Simulation summary

Ga-Zn-O in the amorphous phase (Ga:Zn at. ratio 2:1), O atom (bonded to 2 Ga and 2 Zn; 2.70 Å from the defect) at an O vacancy holding two H (charge 0; as two H on metals; the missing O was bonded to 2 Ga and 1 Zn; nearest metals Ga at 1.7 Å, Ga at 1.9 Å, Zn at 2.0 Å, Zn at 3.0 Å and Ga at 3.1 Å) by HSE06 on r²SCAN geometries (remark: such values missed their lab check; a learned potential made the glass) -> ¹⁷O quadrupole coupling constant (C_Q) -4.32 MHz
AlOs in Pm-3m, vacancy-assisted molybdenum migration, starting from Mo_Os + V_Os, lowest-energy pair with Mo moved to the Al site by optB86b-vdW on r²SCAN geometries (remark: not checked against measurements; an upper bound; activation energies built on it missed their lab check) -> barrier to long-range 3D migration 2.99 eV, highest saddle-point energy for solute jumps, relative to the most stable solute–vacancy pair 1.92 eV
B at the Σ5 (001) twist grain boundary in bcc W, one solute atom per 1.00 nm² by r²SCAN (remark: not checked against measurements) -> FS segregation energy with the solute in its most stable site on either fracture surface, interstitial site in bulk W as zero (negative = bound) -4.16 eV
a Ge dangling bond (backed by three Ge) with added OH near the interface of GeO2 on Ge(001), 0.8 Å into the Ge from interface 1 by HISS (remark: one site in one model; the site was built around H, so may be tight; a lower structure may be missing; not checked against measurements) -> ΔE_pass vs. O2 and H2 molecules, Fermi level at the Ge midgap (exothermic < 0) -3.16 eV, energy change on passivation by H2O, giving off 1/2 H2, with the Fermi level at the centre of the germanium band gap (negative if energy is released) -0.41 eV
gas-phase dissociative electron attachment e⁻ + P(NEt2)2(OH) → P(NEt2)(OH)⁻ + NEt2 by ωB97M-V//ωB97X-D3(BJ) (remark: not checked against measurements) -> reaction threshold energy from thermochemistry at 0 K 2.49 eV
α-cristobalite SiO2(101) with a single-silanol density of 4.9 nm⁻², band of the Si-O stretch of O bonded to Si and Sn (mixed with the Sn-O stretch of O bonded to Si and Sn; one mode per cell) at the reacting site before the step Sn-O-H* + HfCl4 → Sn-O-HfCl3* + HCl (earlier: SnCl4 binds at O-H and loses Cl as HCl, then H2O replaces the grafted group's Cl with OH, releasing HCl (three times)), A_cell = 1.6 nm² by r²SCAN+rVV10 (remark: not checked against measurements) -> IR band intensity per simulation cell (electric field along the surface normal) 440 km/mol
reaction Hf(N(CH3)2)3(NH2)(Cp)* → Hf(HN(CH3)2)(N(CH3)2)2Cp(NH)* on Hf/N-terminated HfN(100) by r²SCAN+rVV10//rev-vdW-DF2 (remark: this method puts whole depositions too far uphill) -> ΔE of reaction with adsorbates at infinite separation 0.11 eV
dissociative ionization of gas-phase CrOCl4 by electron impact to give CrCl4⁺ + O + 2e⁻ by CCSD(T)//ωB97X-D3(BJ) (remark: not checked against measurements; some of this molecule's thresholds have a large triples correction) -> reaction threshold energy from thermochemistry at 0 K 12.33 eV